DFT results

| formula | space group | method | distance to the next valence band [eV] |
|---|---|---|---|
| K2TiF6 | P-3m1 | DFT (r2SCAN) | 0.00 |
| C14H14AgClN4O6 | C2/c | r2SCAN+rVV10 | 0.00 |
| Li5BiSi2O8 | C2 | DFT (r2SCAN) | 0.54 |
| Na3Al(BO3)2 | P-3m1 | DFT (r2SCAN) | 0.37 |